Simulation summary

* Ba2NiAuN in P4/mmm: r2SCAN mean Bader effective charge Q<sub>B</sub> of Ba 1.24 e, mean Bader effective charge Q<sub>B</sub> of Ni 0.04 e, mean Bader effective charge Q<sub>B</sub> of Au -1.10 e, mean Bader effective charge Q<sub>B</sub> of N -1.42 e
* orthorhombic C<sub>2</sub>IrZr<sub>4</sub> in Cmcm, orthorhombic: r2SCAN (remark: metallic, and in good metals electrons carry most of the heat) Pugh's ratio B/G 1.80, longitudinal acoustic velocity 6.14 km/s, v<sub>t</sub> 3.47 km/s, v<sub>m</sub> 3.86 km/s, characteristic Debye temperature Θ 453 K, κ<sub>min</sub> 1.1 W/m-K